C24H12Cl4N4O2S8 in P-1, at 3 GPa by HSE06+D3(BJ) => D(E) averaged from about 0.4 eV below to about 0.4 eV above EF 0.055 states/eV per atom
Al2SiO5 in Pnnm by r2SCAN0 => onset of the high-absorption region (α ≥ 10/μm) 9.657 eV, reflectance at 589 nm 4.622 %, index of refraction n for 589 nm light 1.548, imaginary refractive index (589 nm) 0.000, index of refraction n for 193 nm light 1.634, imaginary refractive index (193 nm) 0.000; vs lab value: refractive index = 1.638 (andalusite, at 589 nm, mean over optical directions)
WMoS3Se, sheet by mTASK (remark: doubtful) => electron affinity 3.95 eV
CuAg4Ba2Ge3 in P-4m2, +1.5% biaxial strain parallel to (001) by r²SCAN => reflectance at 589 nm 56.58 %, index of refraction n for 589 nm light 2.133, imaginary refractive index (589 nm) 3.136, index of refraction n for 193 nm light 1.214, imaginary refractive index (193 nm) 1.735
InSb5Te9 in P3m1 by r2SCAN+D3(BJ) => bulk modulus K 30 GPa
AuHf4GeC2 in P-6m2, +3% biaxial strain parallel to (0001) by LDA => D(E) averaged from about 0.2 eV below to about 0.2 eV above EF 0.475 states/eV per atom
HfIn2F8 in C2/m by GGA-PBEsol => bulk modulus K 33 GPa
Al4CuPtCaSr in P1 by PET-OMAD-S (machine-learned potential) => mean atomic volume 20.3 Å³ per atom
TaK3SeTe3 in R3m, uniaxial strain ∥ [0001]: -0.5% by HSE06 => calculated Eg (direct) 2.069 eV, hole effective mass mh* harmonically averaged over directions 0.706 m₀
TiSnSe4 in P-42c, pressure: 1.5 GPa by r²SCAN => mean atomic volume 28.1 Å³ per atom
Cu2GeO3 in Cm by GGA-PBEsol => average nearest-neighbor distance at the 4-coordinate O site 2.025 Å
In7P3As3Sb in Imm2, [100]–[001] shear strain: +3.38% by vdW-DF-cx (remark: doubtful: the gap is so narrow that the bands may be crossed or inverted) => calculated bandgap energy 0.02 eV